First-principles data

r²SCAN on r²SCAN+rVV10 geometries gives a C atom (bonded to 3 H and N; C-N 1.49 Å) of intact adsorbed Hf(NEtMe)4 on non-crystalline SiO2 carrying 4.1 fluorine atoms per nm² of surface (areal coverage of 0.69 per square nanometer) (remark: one small patch, and a learned potential made the glass; the surface is metastable, as it has a lower form) a ground-state q_Bader(C) of 0.24 e, an atoms-in-molecules (AIM) charge on C with the core vacancy present and its charge counted of -0.82 e and a gain in QTAIM electron population of the adsorbate due to the core hole (exaggerates the charge transfer) of 0.09.
r²SCAN on r²SCAN+rVV10 geometries gives a C atom (bonded to H, 2 C and Pt; one of 2 alike) of intact adsorbed Pt(MeCp)Me3 on adsorbate-free Si(100) with buckled Si-Si dimers in a p(2×2) arrangement (areal coverage of 0.85 per square nanometer) (remark: partly dissociated, with a bond stretched by over 18%; at best metastable, as a reacted form is lower) a ground-state q_Bader(C) of -0.17 e, an atoms-in-molecules (AIM) charge on C with the core vacancy present and its charge counted of -1.22 e and a gain in QTAIM electron population of the adsorbate due to the core hole (exaggerates the charge transfer) of 0.28.
r²SCAN on r²SCAN+rVV10 geometries gives a surface C atom (bonded to 3 Si, and to Ga of the adsorbate; level with the adsorbate-free surface's top heavy atom) beside reacted GaMe3 (split into C2H6Ga (on C) and CH3 (on Si)) on unterminated 4H-SiC(11-20) surface (areal coverage of 0.93 per square nanometer) (remark: other products may be lower) a ground-state q_Bader(C) of -2.47 e and an atoms-in-molecules (AIM) charge on C with the core vacancy present and its charge counted of -2.22 e.
r²SCAN on r²SCAN+rVV10 geometries predicts that a C atom (bonded to 2 O and C) of intact adsorbed tBuCOOH on hydroxylated monoclinic ZrO2(-111) surface (4.5 bridging OH/nm²) (areal coverage of 0.75 per square nanometer) (remark: at best metastable, as a reacted form is lower; less sure, as electrons probably drifted into a level that the hole pulls down) has an atoms-in-molecules (AIM) charge on C with the core vacancy present and its charge counted of 0.49 e and a gain in QTAIM electron population of the adsorbate due to the core hole (exaggerates the charge transfer) of 0.23.